DFT results

With HSE06, we obtain for the (11-20) surface of PrAlH6 in R-3m (15.7 Å film) an E<sub>vac</sub> − E<sub>VBM</sub> of 6.15 eV. Calculations on InAlGaAs<sub>2</sub>Sb in P1 with PBEsol (remark: doubtful: it relaxed to a cell whose proportions differ from the given one's by over 8%) yield a m<sub>h</sub>* (harmonic average over directions) of 0.066 m₀, a G<sub>VRH</sub> of 32.01 GPa, an aggregate Young's modulus Y (VRH) of 81.36 GPa, a maximum zone-centre phonon frequency ω<sub>max</sub> of the modelled cell of 341.8 cm^-1, a mixing energy relative to InAl<sub>2</sub>As<sub>2</sub>Sb and InGa<sub>2</sub>As<sub>2</sub>Sb in the Cm structure of 1.903 meV atom⁻¹ and a VRH Poisson's ratio of 0.271. Calculations on the arsenopyrite-type RhSb<sub>2</sub>(0 0 1) surface (film thickness 9.0 Å) with r2SCAN yield a γ<sub>surf</sub> of 0.94 J/m². Calculations on FeCo<sub>2</sub>Pt<sub>5</sub>Ni<sub>2</sub> in P4/mmm with BEEF-vdW yield a N(E) within ~0.2 eV of E<sub>F</sub> of 1.110 states/eV per atom, a spin polarization ratio near the Fermi energy of -58.80 % and a maximum atom-resolved spin moment of 2.884 Bohr magnetons. Calculations on a neutral selenium-on-antimony antisite defect (site 2 of 2) in Ge<sub>3</sub>Sb<sub>2</sub>Se<sub>2</sub>Te<sub>4</sub> in Cm (cell size N<sub>atoms</sub> = 33) with HSE06 yield a calculated E<sub>gap</sub> (HOMO-LUMO) of 0.000 eV. With r2SCAN, we obtain for a silver substitutional on magnesium in Mg<sub>2</sub>La<sub>3</sub>Au<sub>3</sub>Sn in Amm2 (substituted fraction x = 1/8) a N(E) within ~0.4 eV of E<sub>F</sub> of 0.610 states/eV per atom. With PBEsol+DMFT, we obtain for MnCr<sub>2</sub>O<sub>8</sub> in P-3 a largest persistent d-electron local moment in the paramagnet of 2.825 Bohr magnetons and a largest instantaneous d-shell magnetic moment of 3.054 Bohr magnetons. With HSE06, we obtain for the RuCo<sub>5</sub>Al<sub>6</sub>(0 1 0) surface in Cmmm (film thickness 18.1 Å) a N(E) within ~0.2 eV of E<sub>F</sub> of 0.225 states/eV per atom. With r2SCAN, we obtain for Ta<sub>2</sub>MoIr<sub>3</sub> in Pmc2<sub>1</sub> a N(E) within ~0.4 eV of E<sub>F</sub> of 0.562 states/eV per atom and a mixing energy relative to MoIr and TaIr in the Pmma structure of -26.19 meV atom⁻¹. Calculations on Nb substituting for V in VNi2Si3 in P-4m2 (1 in 4) with r2SCAN yield an a-axis length of 3.805 Å, a c of 5.575 Å, an average distance from the dopant site to its 4 nearest neighbors of 2.413 Å and a relative change in mean atomic volume of 1.871 %. With PET-OMat-S (machine-learned potential), we obtain for Ta<sub>2</sub>MnFe in Fm-3m a G<sub>VRH</sub> of 75.93 GPa, an aggregate Young's modulus Y (VRH) of 203.3 GPa, a c<sub>11</sub> of 316.9 GPa, a c<sub>12</sub> of 156.2 GPa, a c<sub>44</sub> of 73.12 GPa and a VRH Poisson's ratio of 0.339. Calculations on the (10-10) surface of Sc6ZnTe2 in P-62m (20.0 Å film) with PBEsol yield a vacuum work function of 3.51 eV. With HSE06, we obtain for Cu<sub>7</sub>GaSi<sub>2</sub> in I4/mmm a N(E) within ~0.4 eV of E<sub>F</sub> of 0.244 states/eV per atom. With MACE-MPA-0 (machine-learned potential), we obtain for the Rh<sub>3</sub>GeBi<sub>2</sub>(1 0 0) surface in Cmc2<sub>1</sub> (film thickness 17.4 Å) a γ<sub>surf</sub> of 0.51 J/m². With PBEsol, we obtain for PbS2 in Pa-3 a mean atomic volume of 26.8 A^3/atom. Calculations on a neutral titanium vacancy in TiGeO<sub>4</sub> in I4<sub>1</sub>md (cell size N<sub>atoms</sub> = 48) with PBEsol (remark: doubtful: the moment doesn't fit the electron count, so bands are partly filled on this k-mesh) yield a net spin magnetic moment per cell of 2.298 Bohr magnetons and a maximum atom-resolved spin moment of 0.486 Bohr magnetons. With SevenNet-0 (machine-learned potential), we obtain for the L10 AuCu(1 0 1) surface in P4/mmm (film thickness 19.9 Å) a γ<sub>surf</sub> of 0.90 J/m². With rVV10, we obtain for the alpha2-Ti<sub>3</sub>Al(10-10) surface (film thickness 4.9 Å) (remark: doubtful: it includes the strain energy of another functional's geometry) a γ<sub>surf</sub> of 2.21 J/m². With PET-OMat-S (machine-learned potential), we obtain for a cobalt substitutional on palladium in Fe<sub>3</sub>PtPdNi<sub>3</sub> in P4mm (substituted fraction x = 1/4) a substitution energy of 0.04 eV. Calculations on a neutral gallium-on-antimony antisite defect (next to 3 Al and 1 Ga) in GaAl<sub>2</sub>Sb<sub>3</sub> in P2 (relative to the pure elements, supercell of 24 atoms) with LDA yield a defect formation energy of 1.68 eV. With PBEsol+DMFT, we obtain for a neutral carbon vacancy (next to 1 Cr, 1 Ta and 4 Zr) in CrZr<sub>2</sub>TaC<sub>4</sub> in Cmmm (cell size N<sub>atoms</sub> = 32) a largest persistent d-electron local moment in the paramagnet of 2.144 Bohr magnetons and a largest instantaneous d-shell magnetic moment of 2.722 Bohr magnetons. With PBEsol, we obtain for the CdO(1 0 1) surface in I4/m (film thickness 10.4 Å) an EA of 4.92 eV. Calculations on a neutral H interstitial in Ba2YAg3Bi4 in P-4m2 (30-atom cell, from the pure elements) with BLYP (remark: doubtful: it includes the strain energy of another functional's geometry) yield a defect formation energy of -0.47 eV. Calculations on a scandium substitutional on indium (site 2 of 2) in ordered In<sub>0.6</sub>Ga<sub>0.4</sub>N in I-4m2 (substituted fraction x = 1/15) with HISS yield a calculated maximum bandgap in the neighbourhood of the Fermi energy of 2.012 eV and a calculated E<sub>gap</sub> (HOMO-LUMO) of 2.012 eV. Calculations on the CaScB<sub>4</sub>(11-20) surface in P6/mmm (film thickness 7.9 Å) with r2SCAN yield a γ<sub>surf</sub> of 2.17 J/m². With r2SCAN, we obtain for a neutral gallium vacancy (site 3 of 3) in Ga<sub>6</sub>PAs<sub>5</sub> in P31m (relative to the pure elements, supercell of 36 atoms) (remark: doubtful) a defect formation energy of 3.55 eV. Calculations on the TiVS<sub>3</sub>(0 1 0) surface in P2<sub>1</sub>/m (film thickness 9.7 Å) with PBEsol yield a N(E) within ~0.2 eV of E<sub>F</sub> of 0.622 states/eV per atom. With vdW-DF-cx, we obtain for the neutral oxygen interstitial in ScNbCo<sub>4</sub> in F-43m (cell size N<sub>atoms</sub> = 24) a N(E) within ~0.4 eV of E<sub>F</sub> of 1.250 states/eV per atom. Calculations on a neutral zirconium-on-hafnium antisite defect in ordered Hf<sub>0.5</sub>Zr<sub>1.5</sub>SnN in P3m1 (relative to the pure elements, supercell of 32 atoms) with TPSS (remark: doubtful: it includes the strain energy of another functional's geometry) yield a defect formation energy of -0.22 eV. With LDA, we obtain for ordered Sc<sub>0.5</sub>Al<sub>0.5</sub>N in P-4m2 a bulk modulus B<sub>0</sub> of 175 GPa. Calculations on a neutral phosphorus vacancy (site 1 of 2) in P<sub>2</sub>S<sub>7</sub> in P-1 (36-atom cell, P-rich growth conditions) with PET-OMat-S+D3(BJ) (machine-learned potential) yield a defect formation energy of 1.75 eV. With r2SCAN, we obtain for Ta<sub>3</sub>V<sub>3</sub>CrGa in R3 a N(E) within ~0.4 eV of E<sub>F</sub> of 0.971 states/eV per atom, a G<sub>VRH</sub> of 79.40 GPa, an aggregate Young's modulus Y (VRH) of 210.1 GPa, a mixing energy relative to V<sub>6</sub>CrGa and Ta<sub>6</sub>CrGa in the Pm-3 structure of 50.43 meV atom⁻¹, a VRH Poisson's ratio of 0.323 and an isotropic aggregate V<sub>P</sub> of 5.181 km/s.